SiH3(NMe2) adsorbed on α-cristobalite SiO2(101) with 4.9 OCH3 per nm², coverage 0.61 per nm², reacted: split into SiH3 (on O) and C3H9N (with CH3 from the surface, unbound), 1 Si-N bond opened
functional: HSE06-D3//r2SCAN+rVV10
remark: not checked against measurements; other products may be lower
reactive adsorption energy from the gas (negative if exothermic): -1.65 eV

GeH<sub>4</sub> on an otherwise clean Pd(111) surface, coverage 0.95 per nm², reacted: split into GeH (on Pd) and 3 × H (on Pd), 3 Ge-H bonds opened
functional: r2SCAN+rVV10
remark: this method missed its lab check
reactive adsorption energy from the gas (negative if exothermic): -3.93 eV

HCOOH adsorbed on aminated monoclinic HfO<sub>2</sub> (001) with surface densities of 3.8 bridging NH<sub>2</sub> and 3.8 bridging OH per nm², coverage 0.95 per nm², reacted: split into CHO2 (on Hf) and H (on N), 1 O-H bond opened
functional: rev-vdW-DF2//r2SCAN+rVV10
remark: not checked against measurements; the surface is metastable, as it has a lower form; other products may be lower
reactive adsorption energy from the gas (negative if exothermic): -1.59 eV

SiH2(NHtBu)2 adsorbed on fluorinated bixbyite In2O3(111), with 3.4 bridging F per nm², coverage 0.56 per nm², reacted: split into SiC8H21N2 (on In and O) and H (on O), 1 Si-H bond opened
functional: rev-vdW-DF2//r2SCAN+rVV10
remark: not checked against measurements; electrons probably enter the slab's conduction band, so it's sensitive to the cell and method; other products may be lower
reactive adsorption energy from the gas (negative if exothermic): -2.75 eV

WF<sub>6</sub>/GaAs(110)-(OH,H) with one OH on every top Ga and one H on every top As, coverage 0.74 per nm², reacted: WOF6 (with O from the surface, on Ga)
functional: r2SCAN+rVV10
remark: not checked against measurements; the surface is metastable, as it has a lower form; other products may be lower
reactive adsorption energy from the gas (negative if exothermic): -1.54 eV

Si2Cl6 adsorbed on bare Pt(111), coverage 0.94 per nm², reacted: split into SiCl3 (on Pt), SiCl2 (on Pt) and Cl (on Pt), 1 Si-Si and 1 Si-Cl bonds opened
functional: vdW-DF2
remark: the same calculation in r2SCAN+rVV10 missed its lab check; other products may be lower
reactive adsorption energy from the gas (negative if exothermic): -2.56 eV

F<sub>2</sub> on clean AlN(10-10), coverage 1.08 per nm², reacted: split into 2 × F (on Al), 1 F-F bond opened
functional: rev-vdW-DF2//r2SCAN+rVV10
remark: not checked against measurements
reactive adsorption energy from the gas (negative if exothermic): -6.65 eV

SiHCl<sub>3</sub> on the unpassivated (10-10) face of wurtzite ZnO, coverage 0.75 per nm², reacted: split into SiHCl2 (on O and Zn) and Cl (on Zn), 1 Si-Cl bond opened
functional: ωB97M-V//r2SCAN+rVV10
remark: not checked against measurements; other products may be lower
reactive adsorption energy from the gas (negative if exothermic): -2.94 eV

NF<sub>3</sub> on an otherwise clean Ni(111) surface, coverage 1.20 per nm², reacted: split into NF (on Ni) and 2 × F (on Ni), 2 F-N bonds opened
functional: vdW-DF2
remark: the same calculation in r2SCAN+rVV10 missed its lab check; other products may be lower
reactive adsorption energy from the gas (negative if exothermic): -5.41 eV

adsorbed Si<sub>2</sub>H<sub>6</sub> on rutile TiO<sub>2</sub>(110) after fluorination to 5.2 terminal plus 5.2 bridging F per nm², coverage 0.87 per nm², reacted: split into SiH2F2 (with F2 from the surface, unbound) and SiH4 (unbound), 1 Si-H and 1 Si-Si bonds opened and 1 Si-H bond formed
functional: HSE06-D3//r2SCAN+rVV10
remark: not checked against measurements; electrons probably enter the slab's conduction band, so it's sensitive to the cell and method; depends on the slab's thickness; the surface is metastable, as it has a lower form; other products may be lower
reactive adsorption energy from the gas (negative if exothermic): -2.23 eV

SiHCl<sub>3</sub> on GaN(0001) with the top Ga atoms 75% OH- and 25% H<sub>2</sub>O-covered, coverage 0.95 per nm², reacted: split into SiOH2Cl2 (with OH from the surface, unbound) and Cl (on Ga), 1 Si-Cl bond opened
functional: ωB97M-V//r2SCAN+rVV10
remark: not checked against measurements; the slab has an unscreened polarization field; the surface is metastable, as it has a lower form; other products may be lower
reactive adsorption energy from the gas (negative if exothermic): -1.52 eV

OH adsorbed on amorphous Ta2O5 with 4.7 OH per nm², coverage 0.79 per nm², reacted: OH2 (with H from the surface, unbound)
functional: HSE06-D3//r2SCAN+rVV10
remark: not checked against measurements; one small patch, and a learned potential made the glass; the surface is metastable, as it has a lower form; other products may be lower
reactive adsorption energy from the gas (negative if exothermic): -1.09 eV

WF<sub>6</sub> bound to hydroxylated monoclinic ZrO<sub>2</sub>(001), areal density of bridging OH 7.5/nm², coverage 0.93 per nm², reacted: split into WOF5 (with O from the surface, on Zr) and F (on Zr), 1 W-F bond opened
functional: HSE06-D3//r2SCAN+rVV10
remark: not checked against measurements; other products may be lower
reactive adsorption energy from the gas (negative if exothermic): -2.10 eV

GaMe3 adsorbed on InP(100)-(2×2), ending in P dimers with one H each, coverage 0.72 per nm², reacted: split into GaC2H6 (on P) and CH3 (on P), 1 Ga-C bond opened
functional: ωB97M-V//r2SCAN+rVV10
remark: not checked against measurements; other products may be lower
reactive adsorption energy from the gas (negative if exothermic): -2.06 eV

ZrCp(NMe2)3 adsorbed on Si(100)-(2×1), with one F on each dimer atom, coverage 0.85 per nm², reacted: split into ZrC9H17N2F (with F from the surface, on F) and C2H6N (on Si), 1 Zr-N bond opened
functional: rev-vdW-DF2//r2SCAN+rVV10
remark: not checked against measurements; other products may be lower
reactive adsorption energy from the gas (negative if exothermic): -1.67 eV

N(ads) on H-precovered Co(0001) (fcc-site H, θ_H = 1 ML), coverage 1.19 per nm², reacted: NH (with H from the surface, on Co)
functional: RPBE
remark: not checked against measurements; other products may be lower
reactive adsorption energy from the gas (negative if exothermic): -4.78 eV

WCl<sub>5</sub> on an otherwise clean Ta(110) surface, coverage 0.81 per nm², reacted: split into WCl (on Ta) and 4 × Cl (on Ta), 4 W-Cl bonds opened
functional: rev-vdW-DF2
remark: the same calculation in r2SCAN+rVV10 missed its lab check; other products may be lower
reactive adsorption energy from the gas (negative if exothermic): -9.11 eV

SiHCl<sub>3</sub> on a-Al<sub>2</sub>O<sub>3</sub> with 7.2 F per nm², coverage 0.90 per nm², reacted: split into SiHCl2 (on O) and Cl (on Al), 1 Si-Cl bond opened
functional: rev-vdW-DF2//r2SCAN+rVV10
remark: not checked against measurements; one small patch, and a learned potential made the glass; the surface is metastable, as it has a lower form; other products may be lower
reactive adsorption energy from the gas (negative if exothermic): -1.09 eV